Relaxed structures from a DFT study of the reaction CH3* + H* → CH4(g) (recombinative desorption) at the two atoms of the upper terrace's last dimer (Si-CH3 and Si-H) on otherwise H-covered Si(001)-2×1 with rebonded SB steps

They can include metastable forms and reference structures, such as a clean host or a free molecule. Learned potentials proposed many of the starting structures, and made any amorphous part.

A slab (CH94Si204), relaxed in r2SCAN+rVV10 with the first 128 atoms held:
299
Lattice="15.3748 0 0 0 30.7495 0 0 0 25" pbc="T T F"
H 1.922 0.789 6
H 5.766 0.789 6
H 9.609 0.789 6
H 13.453 0.789 6
H 1.922 3.055 6
H 5.766 3.055 6
H 9.609 3.055 6
H 13.453 3.055 6
H 1.922 4.633 6
H 5.766 4.633 6
H 9.609 4.633 6
H 13.453 4.633 6
H 1.922 6.899 6
H 5.766 6.899 6
H 9.609 6.899 6
H 13.453 6.899 6
H 1.922 8.476 6
H 5.766 8.476 6
H 9.609 8.476 6
H 13.453 8.476 6
H 1.922 10.742 6
H 5.766 10.742 6
H 9.609 10.742 6
H 13.453 10.742 6
H 1.922 12.32 6
H 5.766 12.32 6
H 9.609 12.32 6
H 13.453 12.32 6
H 1.922 14.586 6
H 5.766 14.586 6
H 9.609 14.586 6
H 13.453 14.586 6
H 1.922 16.164 6
H 5.766 16.164 6
H 9.609 16.164 6
H 13.453 16.164 6
H 1.922 18.43 6
H 5.766 18.43 6
H 9.609 18.43 6
H 13.453 18.43 6
H 1.922 20.007 6
H 5.766 20.007 6
H 9.609 20.007 6
H 13.453 20.007 6
H 1.922 22.273 6
H 5.766 22.273 6
H 9.609 22.273 6
H 13.453 22.273 6
H 1.922 23.851 6
H 5.766 23.851 6
H 9.609 23.851 6
H 13.453 23.851 6
H 1.922 26.117 6
H 5.766 26.117 6
H 9.609 26.117 6
H 13.453 26.117 6
H 1.922 27.695 6
H 5.766 27.695 6
H 9.609 27.695 6
H 13.453 27.695 6
H 1.922 29.961 6
H 5.766 29.961 6
H 9.609 29.961 6
H 13.453 29.961 6
Si 1.922 1.922 6.968
Si 5.766 1.922 6.968
Si 9.609 1.922 6.968
Si 13.453 1.922 6.968
Si 1.922 5.766 6.968
Si 5.766 5.766 6.968
Si 9.609 5.766 6.968
Si 13.453 5.766 6.968
Si 1.922 9.609 6.968
Si 5.766 9.609 6.968
Si 9.609 9.609 6.968
Si 13.453 9.609 6.968
Si 1.922 13.453 6.968
Si 5.766 13.453 6.968
Si 9.609 13.453 6.968
Si 13.453 13.453 6.968
Si 1.922 17.297 6.968
Si 5.766 17.297 6.968
Si 9.609 17.297 6.968
Si 13.453 17.297 6.968
Si 1.922 21.14 6.968
Si 5.766 21.14 6.968
Si 9.609 21.14 6.968
Si 13.453 21.14 6.968
Si 1.922 24.984 6.968
Si 5.766 24.984 6.968
Si 9.609 24.984 6.968
Si 13.453 24.984 6.968
Si 1.922 28.828 6.968
Si 5.766 28.828 6.968
Si 9.609 28.828 6.968
Si 13.453 28.828 6.968
Si 0 1.922 8.327
Si 3.844 1.922 8.327
Si 7.687 1.922 8.327
Si 11.531 1.922 8.327
Si 0 5.766 8.327
Si 3.844 5.766 8.327
Si 7.687 5.766 8.327
Si 11.531 5.766 8.327
Si 0 9.609 8.327
Si 3.844 9.609 8.327
Si 7.687 9.609 8.327
Si 11.531 9.609 8.327
Si 0 13.453 8.327
Si 3.844 13.453 8.327
Si 7.687 13.453 8.327
Si 11.531 13.453 8.327
Si 0 17.297 8.327
Si 3.844 17.297 8.327
Si 7.687 17.297 8.327
Si 11.531 17.297 8.327
Si 0 21.14 8.327
Si 3.844 21.14 8.327
Si 7.687 21.14 8.327
Si 11.531 21.14 8.327
Si 0 24.984 8.327
Si 3.844 24.984 8.327
Si 7.687 24.984 8.327
Si 11.531 24.984 8.327
Si 0 28.828 8.327
Si 3.844 28.828 8.327
Si 7.687 28.828 8.327
Si 11.531 28.828 8.327
Si 0 3.844 9.63
Si 3.844 3.844 9.63
Si 7.688 3.844 9.63
Si 11.531 3.844 9.63
Si 3.863 11.526 9.615
Si 7.668 11.527 9.616
Si 11.55 11.527 9.616
Si 15.355 11.526 9.616
Si 3.863 26.91 9.616
Si 7.668 26.911 9.615
Si 11.551 26.911 9.616
Si 15.355 26.911 9.616
Si 3.869 15.38 9.668
Si 7.663 15.38 9.669
Si 11.556 15.38 9.668
Si 15.35 15.38 9.669
Si 3.877 19.218 9.71
Si 7.655 19.218 9.71
Si 11.564 19.218 9.711
Si 15.341 19.218 9.711
Si 3.869 23.056 9.669
Si 7.662 23.056 9.669
Si 11.556 23.056 9.669
Si 15.35 23.056 9.669
Si 3.846 7.718 9.794
Si 7.686 7.718 9.794
Si 11.533 7.718 9.794
Si 15.373 7.718 9.794
Si 3.846 30.719 9.794
Si 7.686 30.719 9.794
Si 11.533 30.719 9.794
Si 15.373 30.719 9.795
Si 1.922 3.844 10.944
Si 5.766 3.844 10.944
Si 9.609 3.844 10.944
Si 13.453 3.844 10.944
Si 1.922 11.497 10.869
Si 9.609 11.5 10.87
Si 1.922 26.94 10.869
Si 9.609 26.94 10.869
Si 5.765 11.581 10.957
Si 13.453 11.58 10.958
Si 1.922 15.381 10.952
Si 9.61 15.38 10.952
Si 1.922 19.218 11.006
Si 9.609 19.217 11.006
Si 1.922 23.056 10.953
Si 9.609 23.055 10.953
Si 5.766 26.857 10.958
Si 13.453 26.857 10.958
Si 5.766 15.428 11.072
Si 13.453 15.428 11.073
Si 5.765 23.009 11.073
Si 13.453 23.008 11.073
Si 1.922 7.758 11.234
Si 5.766 7.778 11.245
Si 9.609 7.759 11.234
Si 13.453 7.778 11.245
Si 5.765 19.218 11.173
Si 13.453 19.218 11.174
Si 1.922 30.679 11.234
Si 5.766 30.659 11.245
Si 9.609 30.679 11.234
Si 13.453 30.659 11.245
Si 1.922 13.394 12.161
Si 9.608 13.396 12.164
Si 1.922 25.043 12.161
Si 9.609 25.043 12.161
Si 5.769 13.47 12.338
Si 13.453 13.47 12.339
Si 1.922 17.269 12.303
Si 9.61 17.267 12.303
Si 1.922 21.167 12.304
Si 9.609 21.166 12.303
Si 5.766 24.966 12.338
Si 13.453 24.966 12.338
Si 1.922 2.01 12.428
Si 5.766 2.003 12.426
Si 9.609 2.01 12.428
Si 13.453 2.003 12.426
Si 1.922 5.678 12.428
Si 5.766 5.684 12.426
Si 9.609 5.678 12.428
Si 13.453 5.684 12.426
Si 1.922 9.849 12.525
Si 9.609 9.851 12.525
Si 1.922 28.588 12.525
Si 9.609 28.588 12.525
Si 5.767 9.88 12.559
Si 13.452 9.88 12.56
Si 5.768 17.273 12.554
Si 13.452 17.271 12.557
Si 5.766 21.164 12.555
Si 13.453 21.164 12.556
Si 5.766 28.557 12.559
Si 13.453 28.557 12.559
Si -0.001 2.638 13.641
Si 3.845 2.638 13.641
Si 7.686 2.638 13.641
Si 11.533 2.638 13.641
Si 3.845 5.049 13.641
Si 7.686 5.049 13.641
Si 11.533 5.049 13.641
Si 15.373 5.049 13.641
Si 0.063 13.133 13.567
Si 3.783 13.133 13.565
Si 7.751 13.141 13.574
Si 11.469 13.135 13.569
Si 0.062 25.303 13.567
Si 3.781 25.303 13.567
Si 7.75 25.302 13.567
Si 11.468 25.302 13.567
Si 0.024 10.635 13.736
Si 3.821 10.635 13.735
Si 7.711 10.641 13.735
Si 11.507 10.636 13.736
Si 0.024 27.802 13.736
Si 3.82 27.802 13.736
Si 7.711 27.801 13.736
Si 11.507 27.801 13.736
Si 0.116 17.181 13.803
Si 3.73 17.181 13.801
Si 7.805 17.17 13.802
Si 11.415 17.177 13.804
Si 0.116 21.256 13.804
Si 3.728 21.256 13.803
Si 7.802 21.254 13.803
Si 11.415 21.254 13.804
Si 0.712 15.067 14.9
Si 3.133 15.068 14.897
Si 8.383 15.065 14.94
Si 10.809 15.066 14.899
Si 0.712 23.369 14.9
Si 3.132 23.37 14.9
Si 8.399 23.368 14.9
Si 10.819 23.368 14.9
H -0.001 2.112 15.039
H 3.845 2.112 15.039
H 7.686 2.112 15.039
H 11.532 2.112 15.039
H -0.001 5.575 15.039
H 3.844 5.575 15.039
H 7.687 5.575 15.039
H 11.532 5.575 15.039
Si 0.715 19.218 14.98
Si 3.13 19.218 14.979
Si 8.4 19.212 14.974
Si 10.815 19.215 14.979
H 0.04 10.144 15.146
H 3.805 10.144 15.145
H 7.727 10.145 15.143
H 11.491 10.143 15.146
H 0.039 28.293 15.146
H 3.804 28.293 15.146
H 7.727 28.293 15.146
H 11.492 28.292 15.146
H 0.231 15.068 16.314
H 3.618 15.069 16.311
H 11.297 15.069 16.314
H 0.227 23.369 16.313
H 3.617 23.369 16.313
H 7.914 23.368 16.313
H 11.303 23.368 16.313
H 0.223 19.218 16.39
H 3.624 19.217 16.389
H 7.909 19.214 16.386
H 11.305 19.216 16.39
H 6.643 15.092 16.712
C 7.735 15.066 16.711
H 8.058 14.168 17.241
H 8.098 15.94 17.256

A slab (H90Si204), relaxed in r2SCAN+rVV10 with the first 128 atoms held:
294
Lattice="15.3748 0 0 0 30.7495 0 0 0 25" pbc="T T F"
H 1.922 0.789 6
H 5.766 0.789 6
H 9.609 0.789 6
H 13.453 0.789 6
H 1.922 3.055 6
H 5.766 3.055 6
H 9.609 3.055 6
H 13.453 3.055 6
H 1.922 4.633 6
H 5.766 4.633 6
H 9.609 4.633 6
H 13.453 4.633 6
H 1.922 6.899 6
H 5.766 6.899 6
H 9.609 6.899 6
H 13.453 6.899 6
H 1.922 8.476 6
H 5.766 8.476 6
H 9.609 8.476 6
H 13.453 8.476 6
H 1.922 10.742 6
H 5.766 10.742 6
H 9.609 10.742 6
H 13.453 10.742 6
H 1.922 12.32 6
H 5.766 12.32 6
H 9.609 12.32 6
H 13.453 12.32 6
H 1.922 14.586 6
H 5.766 14.586 6
H 9.609 14.586 6
H 13.453 14.586 6
H 1.922 16.164 6
H 5.766 16.164 6
H 9.609 16.164 6
H 13.453 16.164 6
H 1.922 18.43 6
H 5.766 18.43 6
H 9.609 18.43 6
H 13.453 18.43 6
H 1.922 20.007 6
H 5.766 20.007 6
H 9.609 20.007 6
H 13.453 20.007 6
H 1.922 22.273 6
H 5.766 22.273 6
H 9.609 22.273 6
H 13.453 22.273 6
H 1.922 23.851 6
H 5.766 23.851 6
H 9.609 23.851 6
H 13.453 23.851 6
H 1.922 26.117 6
H 5.766 26.117 6
H 9.609 26.117 6
H 13.453 26.117 6
H 1.922 27.695 6
H 5.766 27.695 6
H 9.609 27.695 6
H 13.453 27.695 6
H 1.922 29.961 6
H 5.766 29.961 6
H 9.609 29.961 6
H 13.453 29.961 6
Si 1.922 1.922 6.968
Si 5.766 1.922 6.968
Si 9.609 1.922 6.968
Si 13.453 1.922 6.968
Si 1.922 5.766 6.968
Si 5.766 5.766 6.968
Si 9.609 5.766 6.968
Si 13.453 5.766 6.968
Si 1.922 9.609 6.968
Si 5.766 9.609 6.968
Si 9.609 9.609 6.968
Si 13.453 9.609 6.968
Si 1.922 13.453 6.968
Si 5.766 13.453 6.968
Si 9.609 13.453 6.968
Si 13.453 13.453 6.968
Si 1.922 17.297 6.968
Si 5.766 17.297 6.968
Si 9.609 17.297 6.968
Si 13.453 17.297 6.968
Si 1.922 21.14 6.968
Si 5.766 21.14 6.968
Si 9.609 21.14 6.968
Si 13.453 21.14 6.968
Si 1.922 24.984 6.968
Si 5.766 24.984 6.968
Si 9.609 24.984 6.968
Si 13.453 24.984 6.968
Si 1.922 28.828 6.968
Si 5.766 28.828 6.968
Si 9.609 28.828 6.968
Si 13.453 28.828 6.968
Si 0 1.922 8.327
Si 3.844 1.922 8.327
Si 7.687 1.922 8.327
Si 11.531 1.922 8.327
Si 0 5.766 8.327
Si 3.844 5.766 8.327
Si 7.687 5.766 8.327
Si 11.531 5.766 8.327
Si 0 9.609 8.327
Si 3.844 9.609 8.327
Si 7.687 9.609 8.327
Si 11.531 9.609 8.327
Si 0 13.453 8.327
Si 3.844 13.453 8.327
Si 7.687 13.453 8.327
Si 11.531 13.453 8.327
Si 0 17.297 8.327
Si 3.844 17.297 8.327
Si 7.687 17.297 8.327
Si 11.531 17.297 8.327
Si 0 21.14 8.327
Si 3.844 21.14 8.327
Si 7.687 21.14 8.327
Si 11.531 21.14 8.327
Si 0 24.984 8.327
Si 3.844 24.984 8.327
Si 7.687 24.984 8.327
Si 11.531 24.984 8.327
Si 0 28.828 8.327
Si 3.844 28.828 8.327
Si 7.687 28.828 8.327
Si 11.531 28.828 8.327
Si 0 3.843 9.63
Si 3.843 3.843 9.63
Si 7.688 3.843 9.63
Si 11.531 3.843 9.63
Si 3.861 11.526 9.616
Si 7.665 11.524 9.612
Si 11.547 11.525 9.615
Si 15.352 11.526 9.616
Si 3.863 26.911 9.615
Si 7.668 26.911 9.615
Si 11.551 26.911 9.615
Si 15.356 26.911 9.615
Si 3.873 15.38 9.673
Si 7.672 15.38 9.674
Si 11.55 15.381 9.673
Si 15.348 15.381 9.672
Si 3.876 19.22 9.711
Si 7.655 19.221 9.708
Si 11.563 19.221 9.709
Si 15.341 19.219 9.712
Si 3.869 23.057 9.669
Si 7.663 23.058 9.668
Si 11.557 23.058 9.668
Si 15.351 23.057 9.668
Si -0.001 7.716 9.792
Si 3.843 7.715 9.791
Si 7.686 7.716 9.793
Si 11.534 7.715 9.792
Si -0.002 30.719 9.794
Si 3.845 30.719 9.794
Si 7.685 30.72 9.794
Si 11.533 30.72 9.794
Si 1.922 3.843 10.944
Si 5.766 3.841 10.944
Si 9.609 3.839 10.944
Si 13.453 3.841 10.944
Si 1.92 11.496 10.869
Si 9.603 11.483 10.863
Si 9.61 23.067 10.95
Si 1.922 26.94 10.869
Si 9.61 26.947 10.867
Si 5.765 11.572 10.957
Si 13.449 11.574 10.959
Si 1.923 15.381 10.954
Si 9.612 15.375 10.975
Si 1.921 19.22 11.007
Si 9.609 19.233 11.002
Si 1.922 23.057 10.953
Si 5.765 26.859 10.957
Si 13.454 26.86 10.957
Si 5.775 15.427 11.08
Si 13.448 15.429 11.079
Si 5.766 23.013 11.072
Si 13.454 23.013 11.072
Si 9.612 7.745 11.23
Si 1.922 7.754 11.233
Si 5.762 7.767 11.237
Si 13.456 7.771 11.24
Si 5.766 19.226 11.173
Si 13.451 19.223 11.176
Si 1.922 30.679 11.233
Si 5.765 30.66 11.243
Si 9.609 30.681 11.232
Si 13.454 30.66 11.243
Si 1.921 13.392 12.161
Si 9.608 13.379 12.178
Si 1.922 25.044 12.161
Si 9.61 25.052 12.159
Si 5.759 13.462 12.341
Si 13.456 13.466 12.34
Si 1.921 17.27 12.304
Si 9.611 17.281 12.313
Si 1.922 21.169 12.304
Si 9.61 21.182 12.3
Si 5.767 24.971 12.338
Si 13.453 24.97 12.338
Si 1.922 2.009 12.428
Si 5.765 2.002 12.426
Si 9.609 2.008 12.429
Si 13.453 2.002 12.426
Si 1.922 5.676 12.429
Si 5.765 5.68 12.426
Si 9.61 5.67 12.427
Si 13.453 5.681 12.426
Si 1.921 9.846 12.523
Si 9.617 9.828 12.511
Si 5.757 9.862 12.55
Si 1.922 28.589 12.525
Si 9.61 28.595 12.521
Si 13.458 9.867 12.555
Si 5.76 17.281 12.557
Si 13.454 17.278 12.561
Si 5.767 21.171 12.558
Si 13.452 21.172 12.557
Si 5.765 28.561 12.557
Si 13.454 28.561 12.557
Si -0.001 2.637 13.641
Si 3.845 2.636 13.642
Si 7.686 2.636 13.642
Si 11.533 2.635 13.642
Si -0.001 5.047 13.642
Si 3.845 5.047 13.642
Si 7.686 5.047 13.641
Si 11.533 5.046 13.641
Si 0.064 13.129 13.57
Si 3.777 13.128 13.57
Si 7.732 13.061 13.568
Si 11.478 13.099 13.571
Si 0.063 25.305 13.567
Si 3.782 25.306 13.567
Si 7.751 25.318 13.565
Si 11.469 25.316 13.565
Si 0.024 10.63 13.736
Si 3.819 10.628 13.735
Si 7.708 10.574 13.727
Si 11.516 10.606 13.734
Si 0.024 27.804 13.736
Si 3.82 27.804 13.736
Si 7.712 27.812 13.733
Si 11.507 27.81 13.733
Si 0.117 17.183 13.806
Si 3.725 17.183 13.807
Si 11.419 17.216 13.82
Si 7.793 17.253 13.815
Si 0.116 21.259 13.804
Si 3.729 21.259 13.804
Si 7.807 21.289 13.803
Si 11.414 21.283 13.802
Si 8.546 15.088 14.563
Si 10.793 15.083 14.777
Si 0.711 15.067 14.901
Si 3.132 15.066 14.901
Si 0.712 23.373 14.901
Si 3.132 23.373 14.901
Si 8.401 23.395 14.901
Si 10.82 23.391 14.901
H 0 2.11 15.039
H 3.844 2.11 15.039
H 7.686 2.109 15.039
H 11.533 2.108 15.039
H -0.001 5.574 15.039
H 3.845 5.574 15.039
H 7.687 5.574 15.038
H 11.532 5.573 15.039
Si 0.714 19.222 14.982
Si 3.129 19.222 14.982
Si 8.411 19.277 14.998
Si 10.824 19.261 14.992
H 0.04 10.138 15.145
H 3.804 10.135 15.144
H 7.727 10.094 15.139
H 11.491 10.11 15.142
H 0.039 28.296 15.145
H 3.805 28.296 15.145
H 7.728 28.303 15.142
H 11.492 28.302 15.143
H 0.229 15.066 16.314
H 3.616 15.066 16.314
H 0.227 23.371 16.314
H 3.616 23.372 16.314
H 7.911 23.387 16.312
H 11.31 23.386 16.312
H 0.221 19.221 16.392
H 3.623 19.221 16.392
H 7.909 19.262 16.404
H 11.318 19.258 16.401
